Computed values

1. BaAuSn(11-20) slab (P6_3/mmc, hexagonal), 4.7 Å thick film: r2SCAN+SOC E_surf 0.65 J/m^2
2. ordered In0.5Al0.5N(100) slab (Pna2_1, orthorhombic), 8.6 Å thick film: PET-OMat-S (machine-learned potential) E_surf 1.58 J/m^2
3. Fe2Ge(001) slab (I4/mmm, tetragonal), 11.6 Å thick film: r2SCAN+rVV10 (remark: doubtful: it includes the strain energy of another functional's geometry) E_surf 2.89 J/m^2
4. CoPt3Cu3(11-20) slab (R3m, rhombohedral), 5.3 Å thick film: r2SCAN E_surf 1.95 J/m^2
5. Ta2Al(001) slab (I4_1/amd, tetragonal), 12.9 Å thick film: PBEsol E_surf 2.29 J/m^2
6. YHf2Rh3(101) slab (P4/mmm, tetragonal), 9.2 Å thick film: HSE06 (remark: doubtful: it includes the strain energy of another functional's geometry) E_surf 1.94 J/m^2
7. LaAu2Zn2(100) slab (I4/mmm, tetragonal), 6.1 Å thick film: PBEsol E_surf 1.17 J/m^2
8. Fr4HfTe4(110) slab (I-42m, tetragonal), 16.4 Å thick film: HSE06 (remark: doubtful: it includes the strain energy of another functional's geometry) E_surf 0.16 J/m^2